{"formula": "Sc4GeS3", "sg": "I4/mmm", "case": "(100) surface, 10.5 Å film", "xc": "DFT (r2SCAN)", "surface formation energy [J/m2]": 0.68}
{"formula": "CdHg2Zn2Se5", "sg": "Imm2", "case": "(010) surface, 4.2 Å film", "xc": "PET-MAD-S 1.6 (machine-learned potential)", "surface formation energy [J/m2]": 0.27}